Calculated properties

Cs2LiNF6 (Fm-3m), at 9 GPa by DFT-r2SCAN (remark: without LO-TO splitting) -> highest zone-center phonon 473 cm-1